Computed values

r2SCAN meta-GGA predicts that SrCdTi2O6 (C2/c, No. 15) has a Vzz(Ti) of -1.63 ×10²¹ V/m², a ηQ(Ti) of 0.31, a Ti quadrupolar coupling magnitude of 9.75 MHz and a position of the highest-frequency peak in the titanium NQR spectrum of 2.07 MHz.